DFT results

Task: estimate the optB88-vdW//rev-vdW-DF2 result for NiCl2 adsorbed on Al-terminated NiAl(100) (remark: the same calculation in rev-vdW-DF2 missed its lab check on binding energies).
Answer: harmonic free energy of adsorption at 10 Pa and 200 °C -4.23 eV, harmonic free energy of adsorption at 10 Pa and 300 °C -3.96 eV and harmonic free energy of adsorption at 10 Pa and 400 °C -3.70 eV

Q: What does optB88-vdW//rev-vdW-DF2 give for CH3CHCHN(CH3)CH3(ads) on the mixed Ni–Si termination of NiSi(010) (unit cell edges b < a < c) (remark: the same calculation in rev-vdW-DF2 missed its lab check on binding energies)?
A: The harmonic free energy of adsorption at 10 Pa and 200 °C is -0.42 eV, the harmonic free energy of adsorption at 10 Pa and 300 °C is -0.10 eV and the harmonic free energy of adsorption at 10 Pa and 400 °C is 0.21 eV.